DFT-LDA predicts that cubic V3Si (under uniaxial strain of -0.75% in the [111] direction) has an electronic density of states near the Fermi level (within about 0.2 eV) of 1.533 states/eV per atom.
LAK gives Os2Fe4GaSn (Amm2) (under biaxial strain of +2.4% in the (010) plane) an electronic density of states near the Fermi level (within about 0.2 eV) of 0.425 states/eV per atom, a spin polarisation of the electronic states near the Fermi level of -27.29 % and a largest atomic spin magnetic moment of 2.962 Bohr magnetons.
HSE06 hybrid DFT gives Sr2PtAl (R3m) (under biaxial strain of +2.4% in the (0001) plane) an electronic density of states near the Fermi level (within about 0.2 eV) of 0.682 states/eV per atom, an average Fermi velocity of 5.335 10⁵ m/s and a mean in-plane normal stress in the tension-positive convention of 1.730 GPa.
r2SCAN meta-GGA predicts that TiTaRe3 (Fmm2) (under biaxial strain of -1.2% in the (001) plane) has an electronic density of states near the Fermi level (within about 0.2 eV) of 0.556 states/eV per atom, a strain energy per atom of 6.882 meV/atom and a mean in-plane normal stress in the tension-positive convention of -5.945 GPa.